Computed values

According to MACE-MPA-0 (machine-learned potential), Ta2NbMoCo12 (Imm2) has an average volume per atom of 12.1 Å^3/atom. According to PW91, the (10-10) surface of Hf3As2S3 (P-62m) (thickness t = 12.4 Å) (remark: doubtful: it includes the strain energy of another functional's geometry) has a specific surface energy of 1.35 J/m^2. According to PBEsol, the (1 1 0) surface of bcc In (thickness t = 7.9 Å) has a density of states N(E) averaged over approximately EF ± 0.2 eV of 0.510 states/eV per atom. According to PBE, the (11-20) surface of Zr2Co2PSb (R3m) (4.2 Å film) has an average nearest-neighbor distance ⟨dNN⟩ of 2.333 Å, a film thickness t from the outermost nuclear positions of 2.620 Å and a shortest interatomic distance of 2.222 Å. At the r2SCAN level, a (111) surface slab of Ni3Fe (thickness ~8 Å, Pd replacing the outermost Ni atoms) (remark: doubtful) shows a density of states N(E) averaged over approximately EF ± 0.2 eV of 0.540 states/eV per atom and a spin polarisation in the vicinity of the Fermi level of -27.09 %. At the PBEsol level, Lu2Al2GeSi (Imm2) shows a lattice parameter along the a axis of 3.957 Å, a lattice parameter b of 3.983 Å, a c-axis lattice parameter of 14.65 Å, a D_calc of 7.255 g/cm^3, an average nearest-neighbor distance ⟨dNN⟩ of 2.583 Å and a shortest interatomic distance of 2.353 Å. According to PBEsol, LiOs2AgO6 (R32) has a density of states N(E) averaged over approximately EF ± 0.4 eV of 0.570 states/eV per atom. At the PBE level, InBi (P4/nmm) shows an average Fermi velocity of 6.706 10⁵ m/s. According to LDA, the (100) surface of SnSiO4 (P-421m) (6.8 Å film) has an electron affinity (EA) of 6.06 eV. At the r2SCAN+rVV10 level, face-centered cubic Th shows a density of states N(E) averaged over approximately EF ± 0.4 eV of 1.181 states/eV per atom. According to LDA, the Cd_Al defect in In2AlAsSb2 (P3m1) (1/4 substitution) (remark: doubtful: it includes the strain energy of another functional's geometry) has a ΔE_sub of 0.49 eV. According to PBEsol, the (0001) surface of hexagonal Gd2O3 (thickness t = 17.5 Å) has a specific surface energy of 0.86 J/m^2. At the RPBE level, the (0001) surface of LiAg2 (P-3m1) (13.7 Å film) shows a specific surface energy of 0.40 J/m^2. At the PBE+D3 level, the (1 0 0) surface of CsPbBr3 (I4/mcm) (thickness t = 16.2 Å) shows an electron affinity (EA) of 3.50 eV. At the PBEsol level, Bi substituting for Ge in KAlGeO4 (P31c) (1 in 6) shows a lattice parameter along the a axis of 5.342 Å, a c-axis lattice parameter of 8.902 Å, an average distance from the dopant site to its 4 nearest neighbors of 2.077 Å and a ΔV/V (per-atom volumes) of 2.162 %. At the LDA level, the (0 0 1) surface of CaC2-type BaO2 (thickness t = 13.8 Å) shows an ionization potential of 4.74 eV.